DFT results

crystal	system	method	remark	activation barrier from the adsorbed reactant [eV]
dissociation of adsorbed N₂H₄ into adsorbed NH₂NH and H on F-precovered Ir(211) (12.8 F atoms per nm²)	1.09 nm² cell	r²SCAN+rVV10//rev-vdW-DF2	the same calculation in rev-vdW-DF2 missed its lab check on clean surfaces' barriers; the layer rearranges into a higher form than its reference, and a lower one may exist	1.88